First-principles data

Formula & Symmetry & System & Functional & Remark & Surface energy [J/m^2] \\
\hline
FeAs4 (110) surface & #12 & 10.5 Å film & OFR2 & doubtful: it includes the strain energy of another functional's geometry & 1.4 \\
Pt3Ag5 (110) surface & #123 & 5.9 Å film & PBEsol & - & 1.5 \\